[r2SCAN meta-GGA] SrLaZn2 [#123]: TCW = 81 K
[r2SCAN meta-GGA] Sc4Bi2O [#139]: mean net atomic charge of Sc from Bader analysis = 1.41 e, mean net atomic charge of Bi from Bader analysis = -2.06 e, mean net atomic charge of O from Bader analysis = -1.51 e
[r2SCAN shifted to the HSE06 gap] BaAl4As2O12 [#87]: refractive index at 589 nm (E ⊥ c) = 1.79, index of refraction for c-polarized light (589 nm) = 1.82
[r2SCAN meta-GGA] Ca2MgZn7 [#115]: bare plasma frequency ωpl = 6.61 eV, RMS Fermi velocity = 8.45 ×10⁵ m/s, product of electrical resistivity ρ and carrier mean free path λ = 9.90 ×10⁻¹⁶ Ω m², lowest free-carrier plasma energy = 6.13 eV, maximum plasma frequency = 6.84 eV, resistivity–mean free path product along the best axis = 8.97 ×10⁻¹⁶ Ω m²
[r2SCAN meta-GGA] Sc3Ru2RhGa3 [#189]: 450 nm reflectance = 52 %, 550 nm reflectance = 49 %, 633 nm reflectance = 48 %, 650 nm reflectance = 50 %
[r2SCAN+rVV10] CuInGeSe4 [I-4]: electron DOS effective mass = 0.17 m₀, effective density of states in the conduction band at room temperature = 1.7e+18 cm⁻³, ΔE to next CB = 0.93 eV, hole effective mass = 0.80 m₀, valence-band density-of-states effective mass = 1.6 m₀, VB effective density of states at room temperature = 4.9e+19 cm⁻³
[r2SCAN meta-GGA] V4Mo3Ru [#47]: shortest V–Mo bond length = 2.61 Å, shortest V–Ru bond length = 2.62 Å
[r2SCAN meta-GGA] Sc6PdIn2 [P-62m]: real dielectric function ε1(633 nm) = -0.48, imaginary part of the dielectric constant at a wavelength of 633 nm = 14
[r2SCAN meta-GGA] IrPd4Pt15 [#123]: ΔHf = -0.01 eV/atom
[r2SCAN meta-GGA] CoNi2Sn4 [#166]: Co 3d orbital occupancy per atom = 7.9, mean energy of the filled cobalt 3d states measured from the Fermi level = -2.04 eV, Ni 3d orbital occupancy per atom = 8.9, mean energy of the filled nickel 3d states measured from the Fermi level = -2.22 eV, Sn 5s orbital occupancy per atom = 1.5, mean energy of the filled tin 5s states measured from the Fermi level = -7.55 eV
[r2SCAN meta-GGA] LaSc3 [#187]: 450 nm reflectance = 62 %, 550 nm reflectance = 62 %, 633 nm reflectance = 65 %, 650 nm reflectance = 65 %
[r2SCAN meta-GGA] YAu2In4 [#11]: ΔHf = -0.48 eV/atom